Simulation summary

Within PBE, PdNi (space group No. 166) ((0001) in-plane biaxial strain of +1.5%) is found to have a volume of 13.6 Å³ per atom.